Calculated properties

PBEsol run on PbCdTe2 (11-20) surface [R-3m, #166], 8.7 Å thick layer finished: E_vac − E_CBM = 4.19 eV
PBE0 run on ScGa4Al3N8 [Pm] finished: calculated largest energy gap near the Fermi level = 4.744 eV, calculated HOMO-LUMO gap = 4.744 eV
HSE03 run on SiGe3O8 [C2, #5], aluminum dopant on a silicon site, substitution level 1/4 finished: calculated largest energy gap near the Fermi level = 4.587 eV, calculated HOMO-LUMO gap = 0.588 eV, net spin magnetic moment per cell = 1 μB, maximum local spin moment = 0.217 μB
PBE run on HgZnTe2 [P-4m2] finished: unit-cell parameter a = 4.524 Å, length of lattice vector c = 6.455 Å